Simulation summary

When monoclinic C$_{22}$H$_{18}$N$_2$O$_2$S$_4$ (No. 14) (at 2 GPa) is calculated with PET-OMAD-S+D3(BJ) (machine-learned potential) (remark: doubtful: it relaxed to a cell whose proportions differ from the given one's by over 8%), the lowest zone-center optical phonon frequency (negative if imaginary) is 32.61 1/cm.

When monoclinic HfZrS$_3$ (No. 12) (+0.8% uniaxial strain along [100]) is calculated with GGA-PBEsol, the cell volume per atom is 19.4 Å^3/atom.